| Compound | Space group | Case | Method | Remark | Result |
|---|---|---|---|---|---|
| Al2SnWO8 | Cm | neutral Al vacancy (site 2 of 2), 36-atom cell | EV93 | - | net spin moment of the cell 2.995 μB; largest spin moment on one atom 0.370 μB |
| ordered Mg0.625Zn0.375O | I4/mmm | Cd_Mg (site 2 of 2), 1 in 10 | r²SCAN+D3(BJ)-ATM | - | substitution energy 4.30 eV |
| Ti3B4 | C2/m | S_B (9-fold site), 1 in 20 | DFT-LDA | - | density of states within about 0.4 eV of the Fermi level 0.347 states/eV per atom |
| ScAcTeO6 | P312 | v_O^0, 27-atom cell, from the pure elements | mBEEF | doubtful: it includes the strain energy of another functional's geometry | defect formation energy 3.60 eV |
| Al3GaSb2As2 | Cmm2 | - | DFT (PBEsol) | - | volume 25.9 Å³ per atom |
| Ta6NbHfC4 | Cm | - | PET-OMAD-S (machine-learned potential) | - | transverse speed of sound in a polycrystal 2.708 km/s; elastic Debye temperature 374.5 K |
| AlAs | P42/mnm | Sn substituting for As, 1 in 16 | r2SCAN meta-GGA | - | lattice constant a 6.917 Å; lattice constant c 4.071 Å; mean distance from the doped site to its 4 nearest neighbours 2.621 Å; change in volume per atom 1.677 % |
| AlHgCdCuSe4 | I-4 | - | TM | - | energy of mixing from CuHg2AlSe4 and CuCd2AlSe4 in the I-4 structure -0.041 meV/atom |
| Si2CGe(010) slab | C2/m | 3.5 Å film | DFT (PBEsol) | - | work function 4.74 eV |
| Nb2Ta2CN(11-20) slab | P3m1 | 4.7 Å film | r²SCAN+rVV10 | - | surface energy 3.39 J/m² |
| AlNiPdHf | P63mc | v_Ni^0, 32-atom cell | HSE06 hybrid DFT | - | density of states within about 0.4 eV of the Fermi level 0.419 states/eV per atom |
| AuCsSe2S(001) slab | C2/c | 10.6 Å film | r²SCAN+D3(BJ)+SOC | doubtful: it includes the strain energy of another functional's geometry | surface energy 0.20 J/m² |